Computed values

Crystal; Space group; System; Theory; Average transverse strain [%]
Ta2Co; I4/mcm; +1.5% uniaxial strain along [110]; DFT (r2SCAN); -0.548
CsGeO6Cl; P312; +0.8% uniaxial strain along [11-20]; hybrid DFT (HSE06); -0.209
černýite (Cu2CdSnS4); -; +1% uniaxial strain along [110]; hybrid DFT (HSE06); -0.320
famatinite Cu3SbS4; I-42m, #121; +0.8% uniaxial strain along [110]; DFT (r2SCAN); -0.261
CsIn3; I-4m2; -1.5% uniaxial strain along [001]; hybrid DFT (HSE06); 0.228
U4ReOsAl6; P-3m1, #164; +3% uniaxial strain along [0001]; DFT (PBEsol); -0.846
Ni3Sn; P63/mmc; +2% uniaxial strain along [11-20]; DFT (r2SCAN); -0.592
Sr2Au10AlGa; P-4m2, #115; -2% uniaxial strain along [001]; DFT (r2SCAN); 0.688